- NbS (space group P-6m2, No. 187): r2SCAN meta-GGA ħΩ_p 6.1 eV, r.m.s. band velocity at the Fermi level 0.59 ×10⁶ m/s, N_↑(E_F) + N_↓(E_F) 0.64 per eV per atom, electron–phonon coupling constant λ 0.60, λ_tr 0.66, phonon energy ħω where cumulative λ_tr(ω) reaches λ_tr/2 20 meV
- Cd4Te3S (space group Pmm2, No. 25), holes: r2SCAN + SOC (remark: The undoped crystal's own electrons and holes change the coefficient by 10 μV/K or more up to 10¹⁸ per cm³ at 900 K, and the second set's often at heavier doping and lower temperature too. Those values hang on the gap, and on giving electrons and holes the same relaxation time. r2SCAN usually makes a gap too narrow. HSE06 gives these bands a gap of 1.15 eV) Seebeck coefficient (1e+18 cm⁻³ doping, 600 K) 554 uV/K, Seebeck coefficient (1e+19 cm⁻³ doping, 600 K) 360 uV/K, Seebeck coefficient (1e+20 cm⁻³ doping, 600 K) 183 uV/K, Seebeck coefficient (1e+21 cm⁻³ doping, 600 K) 54 uV/K
- Co (space group P4132): r2SCAN meta-GGA mean on-site interatomic force constant (IFC) for Co 145 N/m
- MgEr2Ge2 (space group P4/mbm, No. 127), holes: r2SCAN + SOC (remark: The undoped crystal's own electrons and holes change the coefficient by 10 μV/K or more up to 10²¹ per cm³ at 300 K, up to 10²¹ at 600 K and up to 10²¹ at 900 K, and the second set's often at heavier doping and lower temperature too. Those values hang on the overlap, and on giving electrons and holes the same relaxation time. r2SCAN can close a real gap. In the DFT code and without spin-orbit coupling, HSE06 gives these bands no gap) Seebeck coefficient (1e+18 cm⁻³ doping, 600 K) 4 uV/K, Seebeck coefficient (1e+19 cm⁻³ doping, 600 K) 4 uV/K, Seebeck coefficient (1e+20 cm⁻³ doping, 600 K) 4 uV/K, Seebeck coefficient (1e+21 cm⁻³ doping, 600 K) 3 uV/K